## Pd6ZrO8 (Fm-3m, #225)
DFT (r2SCAN) results
V/N: 14.4 Å3/atom

## CaCo2Cu2 (I4/mmm, #139)
DFT (r2SCAN) results
V/N: 15.6 Å3/atom

## ZnSc8Hf6N15 (C2/m, #12)
DFT (PBEsol) results
V/N: 11.2 Å3/atom

## garnet-type Li3Lu3Mo2O12
r²SCAN+U results
V/N: 10.9 Å3/atom